First-principles data

Calculations on CdSn$_2$O$_2$Br$_2$ (No. 12) with DFT-HSE06 yield a calculated direct band gap of 2.873 eV and a directional harmonic mean hole mass ⟨1/m$_h$*⟩⁻¹ of 1.070 m_0.
With DFT-r2SCAN, we obtain for a neutral Ga-on-In antisite in In2GaAlSb4 (P-4m2) (32-atom cell, from the pure elements) an E$_f$ of 0.1 eV.